Calculated properties

ZnZrCl₆ (space group P-31c) was studied in r2SCAN+rVV10, where its shear modulus equals 10 GPa and its elastic modulus (E) equals 24 GPa.
Within DFT-r2SCAN, InMo₃Se₃ (space group P6₃/m) is found to have a shear modulus of 20 GPa and an elastic modulus (E) of 52 GPa.
MgCd₄Te₅ (space group I-4) was studied in r2SCAN+rVV10, where its shear modulus equals 13 GPa and its elastic modulus (E) equals 36 GPa.
Within r2SCAN+rVV10, chalcopyrite CuAlS2 (space group I-42d) is found to have a shear modulus of 38 GPa and an elastic modulus (E) of 100 GPa.
Within DFT-r2SCAN, ZrSb (space group P6₃/mmc) is found to have a shear modulus of 49 GPa and an elastic modulus (E) of 126 GPa.
Ca2FeMoO6 (space group P21/c) was studied in DFT-r2SCAN, where its shear modulus equals 84 GPa and its elastic modulus (E) equals 216 GPa.
Within DFT-r2SCAN, half-Heusler LiCdP (space group F-43m) is found to have a shear modulus of 40 GPa and an elastic modulus (E) of 98 GPa.
Within r2SCAN+U, BiNiO₄ (space group I4₁md) is found to have a shear modulus of 57 GPa and an elastic modulus (E) of 151 GPa.
Within r2SCAN+rVV10, TaTeCl₉ (space group C2/c) is found to have a shear modulus of 5 GPa and an elastic modulus (E) of 14 GPa.
Y2InSn3 (space group Amm2) was studied in DFT-r2SCAN, where its shear modulus equals 37 GPa and its elastic modulus (E) equals 93 GPa.
Within DFT-r2SCAN, MnPtZn₂ (space group Pmmn) is found to have a shear modulus of 56 GPa and an elastic modulus (E) of 147 GPa.
Within DFT-r2SCAN, TbRh3B2 (space group P6/mmm) is found to have a shear modulus of 115 GPa and an elastic modulus (E) of 295 GPa.